Computed values

BaZn(PO4)F in P21/c / DFT (PBEsol) / D_calc: 4.44 g/cm³ / decomposition energy (negative if stable): 30 meV atom⁻¹
Li3FeO4 in I-43m / r2SCAN+U / cell volume per atom: 8.2 Å³/atom